{"compound": "RuP3", "space_group": "P-1", "system": "interstitial H, in the growth that favours it most", "method": "r2SCAN with HSE06 band edges", "formation energy ΔE_f with the Fermi level at the center of the bandgap [eV]": 1.44}
{"compound": "SrIn2Se4", "space_group": "Fddd", "system": "In vacancy, site 32h at 0.09 0.0 0.95, in the growth that favours it most", "method": "r2SCAN+rVV10 with HSE06 band edges", "remark": "further charges may be stable", "defect formation energy ΔH_D,q (q = +1, E_F = E_V) [eV]": 1.11, "defect formation energy ΔH_D,q (q = 0, E_F = E_V) [eV]": 2.37, "defect formation energy ΔH_D,q (q = -1, E_F = E_V) [eV]": 3.34, "defect formation energy ΔH_D,q (q = -2, E_F = E_V) [eV]": 4.76, "defect formation energy ΔH_D,q (q = -3, E_F = E_V) [eV]": 6.61}
{"compound": "Sr2Zn2O2SeS", "space_group": "P3m1", "system": "Al on the Zn site, defect on 1c at 2/3, 1/3, 0.78, in the growth limit where it forms most readily", "method": "r2SCAN with HSE06 band edges", "defect formation energy ΔH_D,q (q = +1, E_F = E_V) [eV]": 0.51, "defect formation energy ΔH_D,q (q = 0, E_F = E_V) [eV]": 3.57, "defect formation energy ΔH_D,q (q = -1, E_F = E_V) [eV]": 7.40}
{"compound": "FeCo3Ga2(10-10)", "space_group": "P-3m1", "system": "FeCo2Ga termination above Co2Ga2", "method": "r²SCAN", "work function [eV]": 4.43}
{"compound": "Y3Si2O8Cl(110)", "space_group": "Pnma", "system": "2 O (out of O3Cl) termination above OCl (out of O3Cl) and O", "method": "r²SCAN", "O surface-atom displacement along the outward normal, referenced to the slab center [Å]": -0.06}
{"compound": "La2SiO5", "space_group": "C2/c", "system": "interstitial H", "method": "r2SCAN with HSE06 band edges", "(+1/-1) transition level above the valence band [eV]": 4.02, "(+1/-1) transition level below the conduction band [eV]": 2.26}
{"compound": "Y2TiVO6(001)", "space_group": "P21/c", "system": "a half layer of Y2O2 termination above 2 O, TiV, 2 O, Y2O2 and 2 O, from the bulk band edges", "method": "HSE", "VBM depth below vacuum [eV]": 2.30}
{"compound": "SrRu2Ge2(103)", "space_group": "I4/mmm", "system": "Ru termination above Ge", "method": "r²SCAN", "Ru surface-atom displacement along the outward normal, referenced to the slab center [Å]": -0.15}
{"compound": "NaBa4Sb3O12(310)", "space_group": "Im-3m", "system": "2 O (out of 3 O) termination above Ba2Sb2O2, from the bulk band edges", "method": "HSE", "VBM depth below vacuum [eV]": 6.01}
{"compound": "LaRh2B2C", "space_group": "I4/mmm", "method": "r²SCAN", "minimum boron–carbon bond distance d_min [Å]": 1.50, "minimum rhodium–boron bond distance d_min [Å]": 2.22, "minimum lanthanum–carbon bond distance d_min [Å]": 2.75}
{"compound": "Ga5As3Se3", "space_group": "Pmm2", "system": "As-on-Se antisite, site multiplicity 2, Wyckoff letter h, frac. coords 0.5 0.35 0.28", "method": "r2SCAN+rVV10 with HSE06 band edges", "remark": "further charges may be stable", "ZPL (e⁻ capture at q = 0) [eV]": 1.08, "E_rel (e⁻ capture at q = 0) [eV]": 0.38, "average phonon energy for electron capture in charge state 0 [meV]": 20, "lower bound on the Huang–Rhys factor S for electron capture in charge state 0": 19.0, "classical energy barrier to non-radiative electron capture by the defect in charge state 0 [eV]": 0.32, "free-to-bound emission peak (radiative electron capture, initial q = 0) [eV]": 0.70}
{"compound": "Cu2InAlS4", "space_group": "I-42m", "system": "N on the S site", "method": "r2SCAN with HSE06 band edges", "remark": "further charges may be stable", "emission FWHM at room temperature for electron capture in charge state 0 [eV]": 0.24}
{"compound": "AgGa0.5Rh0.5O2", "space_group": "R-3m", "system": "random-alloy phase", "method": "r²SCAN", "formation energy per atom [eV atom⁻¹]": -1.08}
{"compound": "Er2HfS5", "space_group": "Pnma", "system": "Al on the Hf site, growth conditions most conducive to defect formation", "method": "r2SCAN with HSE06 band edges", "remark": "further charges may be stable", "formation energy ΔE_f with the Fermi level at the center of the bandgap [eV]": 0.77}
{"compound": "Na2CoGeO4(010)", "space_group": "Pc", "system": "O termination above NaCo, O and O, from the bulk band edges", "method": "r2SCAN+U", "EA [eV]": 2.60}
{"compound": "Pd4S", "space_group": "P-421c", "system": "dilute Co solute", "method": "r²SCAN", "remark": "it replaces Pd; with a chemical potential of -0.01 eV for the replaced atom", "E_sol relative to the pure solute element [eV]": 0.48}